Computed values

| crystal | space group | case | theory | remark | vacuum work function [eV] |
|---|---|---|---|---|---|
| SrCuGe | P63/mmc | (11-20) surface, 8.3 Å film | DFT (LDA) | - | 3.33 |
| Au2Pd3Sn2 | C2/m | (001) surface, 13.1 Å film | DFT-PBEsol | - | 4.65 |
| ZrTiMoPd (110) surface | F-43m | thickness t = 6.8 Å | DFT-PBEsol | - | 4.40 |
| NbSn2 | I4/mmm | (001) surface, 9.3 Å film | DFT-r2SCAN | - | 4.01 |
| BiSb3Te6 (100) surface | Imm2 | thickness t = 6.5 Å | DFT-PBEsol | - | 4.47 |
| Ca2AgIn | Pmma | (001) surface, 10.5 Å film | MS1 | - | 3.34 |
| La5Se4S (100) surface | I4/mmm | thickness t = 8.5 Å | r2SCAN+SOC | - | 2.28 |
| NiPo | P63/mmc | (10-10) surface, 14.4 Å film | v2-sregTM | - | 4.37 |
| Ta3Al2 (101) surface | P4/mbm | thickness t = 10.8 Å | DFT-PBEsol | - | 3.95 |
| PtInF6 | C2/m | sheet, 1 layer | rVV10 | - | 6.60 |
| Mg3Ir2Ag | - | slab cut parallel to the (110) plane, roughly 11 angstroms thick, using the ordered phase's crystallographic axes, outermost silver atoms replaced by gold | DFT-r2SCAN | - | 4.38 |
| Rh2AgZn3 (010) surface | Cmmm | thickness t = 12.7 Å | DFT-r2SCAN | - | 4.77 |
| BaPdP (110) surface | I41md | thickness t = 12.4 Å | HSE12 | - | 3.03 |
| Au2AgZn | P4/mmm | (110) surface, 6.3 Å film | BEEF-vdW | doubtful | 4.66 |
| Ba2IrPdIn4 (010) surface | Amm2 | thickness t = 9.0 Å | DFT-HSE06 | - | 3.25 |
| MgNi5P2 (010) surface | Immm | thickness t = 9.6 Å | DFT-PBEsol | - | 4.19 |
| Ni2InGa2 | - | (10-10) film, about 11 Å thick (on the ordered crystal's own axes) | DFT-r2SCAN | - | 4.76 |
| PtNi2Al3 (10-10) surface | P-3m1 | thickness t = 10.8 Å | DFT-r2SCAN | - | 4.63 |
| MgZrZn2 (110) surface | Fm-3m | thickness t = 20.7 Å | DFT-HSE06 | - | 4.34 |
| IrRhCoNi (11-20) surface | R3m | thickness t = 7.9 Å | DFT-PBEsol | - | 4.72 |
| Zn2ZrGe2 | Cmcm | (001) surface, 9.5 Å film | r2SCAN+D3(BJ)-ATM | - | 4.52 |
| Zr3Pt3ZnAl2 | - | slab cut parallel to the (010) plane, film thickness ca. 12 Å, Miller–Bravais indices {10-10} in the hexagonal parent, Ni substitution at the outermost Pt positions | DFT-HSE06 | - | 3.83 |
| EuIn4 | - | slab cut parallel to the (110) plane, ~9 Å thick | DFT-PBEsol | - | 3.70 |
| Y3PdZn2 (110) surface | P4/mmm | thickness t = 7.5 Å | DFT-PBEsol | - | 3.45 |